Computed values

Ge3 Se1 Te2 (P3m1, no. 156) was studied in PET-OMAD-S (machine-learned potential), where its bulk modulus B equals 41 GPa.

Ta4FeIr3 (I4/mmm) was studied in SevenNet-0 (machine-learned potential), where its C11 equals 247.1 GPa, its C12 equals 182.8 GPa, its C13 equals 220.9 GPa, its C33 equals 329.9 GPa and its C44 equals 45.32 GPa.

Hf2SnSe6 (R-3) was studied in r2SCAN+D3(BJ), where its formation energy per atom equals -1.14 eV/atom.

Fe1 Ga4 (P4/mmm, no. 123) was studied in MS1, where its total magnetic moment per atom equals 0.39 μB per atom.